DFT results

## Ba2ZnSnN in P21/m
r2SCAN+rVV10 results
number of 5p electrons per tin atom in filled states: 3.8
occupied Sn 5p band centre relative to EF: -1.09 eV
number of 2p electrons per nitrogen atom in filled states: 4.7
occupied N 2p band centre relative to EF: -1.65 eV